Simulation summary

formula, symmetry, system, method, result, experiment
tetragonal Ti3RhPt2, P4/mmm, -, PBEsol, "near-Fermi-level density of states (DOS, window half-width ≈ 0.2 eV) 1.079 states/eV per atom; arithmetic mean of the Voigt and Reuss shear moduli 75.21 GPa; isotropic Young's modulus in the Voigt–Reuss–Hill (VRH) scheme 202.0 GPa; elastic modulus C11 319.8 GPa; elastic modulus C12 143.8 GPa; elastic modulus C13 166.1 GPa", -
tetragonal Mg2YZn3, P4/mmm, -, PBEsol, lowest q = 0 optical phonon frequency ν_opt (minus sign if imaginary) 90.94 cm-1, -
hexagonal CsZnAs, P63/mmc, -, HSEsol, calculated minimum direct band gap 1.019 eV, -
monoclinic Rb2CaThO4, P2/m, -, optB86b-vdW, calculated minimum direct band gap 3.300 eV, -
monoclinic Cd3PCl3, Pm, -, BEEF-vdW, calculated energy gap 1.24 eV, Cd3PCl3 (phase not stated): optical gap = 2.7 eV (UV-visible absorption)
trigonal Hf2SnSSe5, P3m1, -, r²SCAN+D3(BJ), volumetric mass density 6.625 g cm⁻³; average nearest-neighbor distance 2.652 angstrom; a-axis lattice constant 3.753 angstrom; lattice parameter c 18.54 angstrom; average distance from the Sn site to its 6 nearest neighbors 2.691 angstrom, -
MgSe, R3m, -, r2SCAN, ε_s 6.7, -
hexagonal La3CuAl3Si2, P-62m, -, r2SCAN, basal-plane resistivity due to electron-phonon scattering at 300 K 104.5 uOhm cm; e-ph resistivity at 300 K (I ∥ c) 146.9 uOhm cm; dimensionless electron–phonon coupling λ_el-ph 0.871; electronic MFP λ_e (T = 300 K) 2.590 nm, -
orthorhombic Hf2SnSiO8, Cmm2, -, PBEsol, ε_s 25.5, -
MgCd4S5, R3m, -, PET-MAD-S 1.6 (machine-learned potential), enthalpy of formation -1.00 eV per atom, -
BaLa2ZnSe5, I4/mcm, -, HSE06, calculated minimum direct band gap 1.691 eV, -
monoclinic ordered HfS1.25Te0.75, Pm, +1.6% uniaxial strain along [100], r²SCAN+D3(BJ), a-axis lattice constant 6.578 angstrom; b-axis length 3.749 angstrom; lattice parameter c 12.76 angstrom; volumetric mass density 6.642 g cm⁻³; average nearest-neighbor distance 2.623 angstrom; smallest first-neighbour distance of tellurium 2.881 angstrom, -